Calculated properties

r2SCAN gives a neutral Ge monovacancy (V(Ge)) in AlGeNi4 [Pmc2_1] (cell size N_atoms = 24) a mean outward NN displacement Δr around the defect of -0.055 Å and a maximum host-atom displacement of 0.219 Å.